Calculated properties

Compound  Symmetry  Functional  Result  experimental value
ScBeB  P63/mmc  DFT-r2SCAN  density 3.09 g/cm³; energy above competing phases 136 meV/atom; cohesive energy 5.07 eV/atom; states at Fermi level 0.38 per eV per atom  -
CdHfN₂  #166  r2SCAN+rVV10  density 10.54 g/cm³; cohesive energy 5.43 eV/atom  -
NiCrO₂  #11  DFT-r2SCAN  density 5.46 g/cm³; energy above competing phases 107 meV/atom; cohesive energy 5.16 eV/atom; states at Fermi level 0.03 per eV per atom  -
ScHf₃Zr₂CuTe₂  #152  r2SCAN+rVV10  density 9.54 g/cm³; energy above competing phases 29 meV/atom; cohesive energy 5.63 eV/atom; states at Fermi level 0.56 per eV per atom  -
HoCo2B2  I4/mmm  DFT-r2SCAN  density 8.79 g/cm³; energy above competing phases -41 meV/atom; states at Fermi level 0.29 per eV per atom  -
aluminum fluoride  #204  DFT-r2SCAN  density 3.16 g/cm³; energy above competing phases -3830 meV/atom; cohesive energy 5.42 eV/atom  AlF3 (R-3c): density = 3.07 g/cm³ (288 to 298 K), cohesive energy = 2067.5 kJ/mol, or 5.3571 eV per atom (298.15 K, enthalpy of atomisation at 298 K)
Sc2O  Fd-3m  DFT-r2SCAN  density 3.78 g/cm³; states at Fermi level 0.557 per eV per atom  -
CoNi₄Zn₂Si₈  #166  DFT-PBEsol  density 5.51 g/cm³; energy above competing phases 39 meV/atom; states at Fermi level 0.31 per eV per atom  -
LiPtRhO4  Imma  DFT-r2SCAN  density 7.72 g/cm³; energy above competing phases -3 meV/atom; cohesive energy 4.58 eV/atom  -
Cu3TaTe4  Pc  DFT-r2SCAN  density 7.46 g/cm³; energy above competing phases 288 meV/atom; cohesive energy 3.63 eV/atom; states at Fermi level 0.49 per eV per atom  -
Zr₈Ta₃SbO₂₆  #30  DFT-PBEsol  density 7.41 g/cm³; energy above competing phases -7 meV/atom  -
2H-molybdenum diselenide  -  r2SCAN+rVV10  density 6.72 g/cm³; energy above competing phases 6 meV/atom; cohesive energy 4.55 eV/atom  density = 6.9 g/cm³ (2H), cohesive energy = 4.55 eV per atom (heats of formation)